Simulation summary

Calculations on a Zr–Zr defect pair (Zr<sub>Hf</sub>–Zr<sub>Hf</sub>) in m-hafnium(IV) oxide (charge -1, spin 1/2, about C1 symmetry, nucleus: Hf with 7 O at 2.05 to 2.24 Å, 3.43 Å from the atom with the most spin) with DFT-HSE06 (remark: hardly checked against measurements for such a metal; the isotropic part lacks core polarization) yield an isotropic ¹⁷⁷Hf hyperfine coupling a of 16.0 MHz and an axial ¹⁷⁷Hf hyperfine coupling b (A∥ = a + 2b) of -0.72 MHz.
With r²SCAN on HSE06 geometries, we obtain for a F–F defect pair (F<sub>O</sub>–F<sub>O</sub>) in hafnon (hafnium(IV) silicate) (charge +1, spin 1/2, about C2 symmetry, nucleus: Hf with 8 O at 2.11 to 2.27 Å, 3.66 Å from the atom with the most spin, mean of 2 alike) (remark: this charge is never the stable one; the isotropic part lacks core polarization) an isotropic ¹⁷⁷Hf hyperfine coupling a of 6.78 MHz and an axial ¹⁷⁷Hf hyperfine coupling b (A∥ = a + 2b) of 0.48 MHz.